Calculated properties

crystal	symmetry	method	remark	formation energy [eV per atom]
Cd₂S₂SeSn	P3m1	WC	doubtful: it includes the strain energy of another functional's geometry	-0.49
CuMn₂Sn₂	Pmma	TM	doubtful: it includes the strain energy of another functional's geometry	-0.03
CdHg₂Se₄Sn	I4̄2m	PBEsol	-	-0.26
Ni7Cu2	P-31m	SevenNet-l3i5 (machine-learned potential)	-	0.00